Computed values

Crystal	Symmetry	System	Functional	Remark	E_surf [J m⁻²]
FeCo5	P-62m	(10-10) surface, 11.1 Å film	HSE	doubtful: it includes the strain energy of another functional's geometry	1.2